Calculated properties

With r2SCAN+rVV10, we obtain for RbLaSnS4 in P21/m an average Bader charge of Rb of 0.85 e, an average Bader charge of La of 1.96 e, an average Bader charge of Sn of 1.53 e and an average Bader charge of S of -1.08 e.
Calculations on Li2Mn5O10 in P-1 with r2SCAN+U yield an average Bader charge of Li of 0.90 e, an average Bader charge of Mn of 1.91 e and an average Bader charge of O of -1.13 e.
Calculations on Yb2ScNbO6 in Fm-3m with r²SCAN yield an average Bader charge of Yb of 1.71 e, an average Bader charge of Sc of 2.07 e, an average Bader charge of Nb of 2.82 e and an average Bader charge of O of -1.39 e.
Calculations on C14H8N2O8 in Aea2 with r2SCAN+rVV10 yield an average Bader charge of C of 0.66 e, an average Bader charge of H of 0.39 e, an average Bader charge of O of -1.23 e and an average Bader charge of N of -1.27 e.
Calculations on Rb2HfBr2F4 in I4/mmm with r2SCAN+rVV10 yield an average Bader charge of Rb of 0.90 e, an average Bader charge of Hf of 2.74 e, an average Bader charge of Br of -0.70 e and an average Bader charge of F of -0.78 e.
With r2SCAN+rVV10, we obtain for Ba2Pb(OH)6 in R-3 an average Bader charge of Ba of 1.64 e, an average Bader charge of Pb of 1.34 e, an average Bader charge of O of -1.34 e and an average Bader charge of H of 0.57 e.
Calculations on TiCl3 in C2/c with r2SCAN+U+rVV10 yield an average Bader charge of Ti of 1.92 e and an average Bader charge of Cl of -0.64 e.
With r2SCAN+rVV10, we obtain for La7Fe2Bi3 in Cmmm an average Bader charge of La of 1.01 e, an average Bader charge of Fe of -1.13 e and an average Bader charge of Bi of -1.61 e.
With r²SCAN, we obtain for La2Zn3Ga4Al in P-4m2 an average Bader charge of La of 1.44 e, an average Bader charge of Zn of -0.31 e, an average Bader charge of Ga of -0.75 e and an average Bader charge of Al of 1.03 e.
Calculations on Ti4Pd5Ag in P4/mmm with r²SCAN yield an average Bader charge of Ti of 1.30 e, an average Bader charge of Pd of -1.05 e and an average Bader charge of Ag of 0.05 e.
With r2SCAN+U, we obtain for PbCd2MnO6 in P21/c an average Bader charge of Pb of 2.13 e, an average Bader charge of Cd of 1.34 e, an average Bader charge of Mn of 2.03 e and an average Bader charge of O of -1.14 e.
Calculations on Y6Ir5 in Immm with r²SCAN yield an average Bader charge of Y of 1.64 e and an average Bader charge of Ir of -1.96 e.
With r²SCAN, we obtain for MnPd9Bi2 in P4/mmm an average Bader charge of Mn of 0.95 e, an average Bader charge of Pd of -0.26 e and an average Bader charge of Bi of 0.71 e.
Calculations on Au8Ga in Immm with r²SCAN yield an average Bader charge of Au of -0.09 e and an average Bader charge of Ga of 0.75 e.
Calculations on PtIn3Ga3Ge2 in P-62m with r²SCAN yield an average Bader charge of Pt of -1.33 e, an average Bader charge of In of 0.50 e, an average Bader charge of Ga of 0.34 e and an average Bader charge of Ge of -0.59 e.
Calculations on C10H8F3NO3S in P21 with r2SCAN+rVV10 yield an average Bader charge of C of 0.45 e, an average Bader charge of H of 0.08 e, an average Bader charge of O of -1.23 e, an average Bader charge of N of -1.25 e, an average Bader charge of S of 1.83 e and an average Bader charge of F of -0.67 e.
Calculations on Fe10O11F9 in P1 with r2SCAN+U yield an average Bader charge of Fe of 1.99 e, an average Bader charge of O of -1.17 e and an average Bader charge of F of -0.79 e.
With r²SCAN, we obtain for SrGaN in P4/nmm an average Bader charge of Sr of 1.46 e, an average Bader charge of Ga of 0.29 e and an average Bader charge of N of -1.75 e.
Calculations on CsPrCdSe3 in Cmcm with r2SCAN+rVV10 yield an average Bader charge of Cs of 0.81 e, an average Bader charge of Pr of 1.90 e, an average Bader charge of Cd of 0.65 e and an average Bader charge of Se of -1.12 e.
Calculations on K8ThMo6O24 in P-1 with r²SCAN yield an average Bader charge of K of 0.88 e, an average Bader charge of Th of 2.86 e, an average Bader charge of Mo of 2.68 e and an average Bader charge of O of -1.08 e.
Calculations on YSc2AlO in P4/mmm with r²SCAN yield an average Bader charge of Y of 1.33 e, an average Bader charge of Sc of 1.28 e, an average Bader charge of Al of -2.28 e and an average Bader charge of O of -1.60 e.
With r²SCAN, we obtain for CaRh in Cmcm an average Bader charge of Ca of 1.27 e and an average Bader charge of Rh of -1.27 e.
With r²SCAN, we obtain for LaPt2GaAl in I-4m2 an average Bader charge of La of 1.68 e, an average Bader charge of Pt of -2.00 e, an average Bader charge of Ga of 0.47 e and an average Bader charge of Al of 1.85 e.
With r²SCAN, we obtain for LaPdSn in P-62m an average Bader charge of La of 1.45 e, an average Bader charge of Pd of -1.11 e and an average Bader charge of Sn of -0.34 e.